DFT results

We ran r²SCAN+rVV10 on the band of the antisymmetric deformation of CH3 bonded to C (mixed with the scissor of CH2 bonded to C and N; antisymmetric deformation of CH3 bonded to N; 7 modes per cell) at the reacting site before the step O-H* + O-Hf(NEtMe)3* → (O)2Hf(NEtMe)2* + HNEtMe (earlier: Hf(NEtMe)4 binds at O-H and loses NEtMe as HNEtMe) on amorphous SiO$_2$ with 4.1 OH/nm² (1.5 nm² cell) (remark: not checked against measurements; one small patch, and a learned potential made the glass) and found that its infrared intensity I$_⊥$ (per cell, field perpendicular to the surface plane) is 15 km/mol.
When the band of the bend of GeH bonded to Ge and two Si (2 modes per cell) at the reacting site after the step SiH4(g) → SiH3* + H* (at two bonded surface atoms (bare Ge and bare Ge)) on otherwise H-passivated (110) surface of Si (1.3 nm² cell) is calculated with r²SCAN+rVV10 (remark: not checked against measurements; this method's intensities are noisy on Si and Ge, and weak ones by twofold or more; the product may have lower forms), the infrared intensity I$_⊥$ (per cell, field perpendicular to the surface plane) is 1.0 km/mol.